Crystal & Symmetry & Functional & Enthalpy of formation [eV per atom] & expt. \\
\hline
zeta-Ta$_{4}$C$_{3}$ & R$\bar{3}$m, no. 166 & DFT (r2SCAN) & -0.71 & - \\
LiClO$_{4}$ & Pnma, no. 62 & DFT (r2SCAN) & -0.65 & formation enthalpy = -382.2 kJ/mol, or -0.6602 eV/atom (298 K) \\
Th2PoO6 & Imm2 & DFT (PBEsol) & -2.98 & - \\
CsW$_{3}$O$_{9}$ & P6/mmm, no. 191 & DFT (r2SCAN) & -2.40 & - \\
Na$_{2}$MgF$_{4}$ & Pbam, no. 55 & r²SCAN+rVV10 & -3.37 & - \\
W$_{2}$MoTe$_{2}$Se$_{4}$ & Amm2, no. 38 & r²SCAN+D4 & -0.46 & - \\
KSr$_{3}$SiCl$_{3}$ & Pm$\bar{3}$m, no. 221 & r²SCAN+rVV10 & -1.85 & - \\
CaWO$_{4}$ & I4$_{1}$/a, no. 88 & DFT (PBEsol) & -2.70 & formation enthalpy = -392.5 kcal/mol (298 K) \\
olivine-type NaYGeO$_{4}$ & - & DFT (r2SCAN) & -2.69 & - \\
TaNbO$_{4}$Br$_{2}$ & P2$_{1}$/m, no. 11 & r²SCAN+rVV10 & -2.45 & - \\
Cs2BaSnTe4 & I-42m & r²SCAN+rVV10 & -1.16 & - \\
Rb2ZrS2Cl2 & I4/mmm & DFT (r2SCAN) & -1.99 & - \\